Calculated properties

- amorphous SiO2 with 4.1 Si-CH3 per nm², C atom (in C2H4O; bonded to 3 H and C) of reacted MeCHO (turned into C3H7O (with CH3 from the slab, on Si)), coverage 0.69 per nm²: PBEsol ΔSCF on r²SCAN+rVV10 geometries (remark: its lab check passed, but had no case like this; one small patch, and a learned potential made the glass; other products may be lower) carbon 1s ionisation energy referred to the adsorbate-free surface's vacuum level after calibration against a single measured line 289.58 eV
- 0.25 ML O(hcp)/Ru(0001)-(2×2), C atom (bonded to 3 H and N; C-N 1.42 Å; one of 2 alike) of intact adsorbed ZrCp(NMe2)3, surface coverage 0.99 nm⁻²: PBEsol ΔSCF on r²SCAN+rVV10 geometries (remark: its lab check passed, but had no case like this) binding energy of the C 1s photoemission line (zero at the Fermi level, calibrated using one measured line) 284.98 eV